With optB86b-vdW on r2SCAN geometries, we obtain for vacancy-mediated migration of Mo in nickel monosilicide [Pnma] (on Ni's site, paired with a vacancy of Ni, axes b < a < c) (remark: the same calculation in r2SCAN missed its lab check) an activation energy of diffusion at a fixed vacancy concentration of 1.82 eV.
Calculations on vacancy-mediated migration of La in scandium trialuminide [Pm-3m] (on Al's site, paired with a vacancy of Al) with PBEsol on r2SCAN geometries (remark: the same calculation in r2SCAN missed its lab check) yield an activation energy of diffusion at a fixed vacancy concentration of 0.80 eV.
With r2SCAN, we obtain for vacancy-mediated migration of Si in tungsten carbide [P-6m2] (on C's site, paired with a vacancy of C) (remark: this method missed its lab check) an activation energy of diffusion at a fixed vacancy concentration of 3.47 eV.
With PBEsol on r2SCAN geometries, we obtain for vacancy-mediated migration of Ru in titanium monocarbide [Fm-3m] (on Ti's site, paired with a vacancy of Ti) (remark: the same calculation in r2SCAN missed its lab check; an upper bound; a lower path may be missing) an activation energy of diffusion at a fixed vacancy concentration of 4.76 eV.
With RPBE on r2SCAN geometries, we obtain for vacancy-mediated migration of Ru in tantalum hemicarbide [P-3m1] (on Ta's site, paired with a vacancy of Ta) (remark: the same calculation in r2SCAN missed its lab check; a structure wasn't relaxed in its final electronic state) an activation energy of diffusion at a fixed vacancy concentration of 2.42 eV.
Calculations on vacancy-mediated migration of Co in niobium mononitride [P-6m2] (on N's site, paired with a vacancy of N) with optB86b-vdW on r2SCAN geometries (remark: the same calculation in r2SCAN missed its lab check; a lower path may be missing) yield an activation energy of diffusion at a fixed vacancy concentration of 1.80 eV.
With RPBE on r2SCAN geometries, we obtain for vacancy-mediated migration of Li in copper dialuminide [I4/mcm] (on Al's site, paired with a vacancy of Al) (remark: the same calculation in r2SCAN missed its lab check; an upper bound) an activation energy of diffusion at a fixed vacancy concentration of 0.45 eV.
With optB86b-vdW on r2SCAN geometries, we obtain for Ti migration by the vacancy mechanism in Ta2N [P-31m] (on Ta's site, paired with a vacancy of Ta) (remark: the same calculation in r2SCAN missed its lab check) an activation energy of diffusion at a fixed vacancy concentration of 3.42 eV.
With RPBE on r2SCAN geometries, we obtain for Ta migration by the vacancy mechanism in Ti2N [P42/mnm] (on Ti's site, paired with a vacancy of Ti) (remark: the same calculation in r2SCAN missed its lab check) an activation energy of diffusion at a fixed vacancy concentration of 2.81 eV.
With RPBE on r2SCAN geometries, we obtain for vacancy-mediated migration of Mo in Ti2AlC [P6_3/mmc] (on Al's site, paired with a vacancy of Al) (remark: the same calculation in r2SCAN missed its lab check; an upper bound) an activation energy of diffusion at a fixed vacancy concentration of 0.70 eV.
With r2SCAN, we obtain for diffusion of Ta-site Cu via Ta vacancies in Ta4N3 [I4/mmm] (an ordered alloy) (remark: this method missed its lab check) an activation energy of diffusion at a fixed vacancy concentration of 4.08 eV.
Calculations on vacancy-mediated migration of Cu in RuTi [Pm-3m] (on Ru's site, paired with a vacancy of Ru) with r2SCAN (remark: this method missed its lab check; an upper bound) yield an activation energy of diffusion at a fixed vacancy concentration of 4.02 eV.
With RPBE on r2SCAN geometries, we obtain for vacancy-mediated migration of Ag in nickel monoaluminide [Pm-3m] (on Al's site, paired with a vacancy of Al) (remark: the same calculation in r2SCAN missed its lab check) an activation energy of diffusion at a fixed vacancy concentration of 1.71 eV.
With RPBE on r2SCAN geometries, we obtain for vacancy-mediated migration of W in titanium diboride [P6/mmm] (on Ti's site, paired with a vacancy of Ti) (remark: the same calculation in r2SCAN missed its lab check; may not be converged with the cell's size) an activation energy of diffusion at a fixed vacancy concentration of 6.90 eV.
Calculations on vacancy-mediated migration of Cu in ruthenium aluminide [Pm-3m] (on Ru's site, paired with a vacancy of Ru) with optB86b-vdW on r2SCAN geometries (remark: the same calculation in r2SCAN missed its lab check; an upper bound) yield an activation energy of diffusion at a fixed vacancy concentration of 2.13 eV.
Calculations on vacancy-mediated migration of Na in tantalum disilicide [P6_222] (on Si's site, paired with a vacancy of Si) with r2SCAN (remark: this method missed its lab check) yield an activation energy of diffusion at a fixed vacancy concentration of 0.97 eV.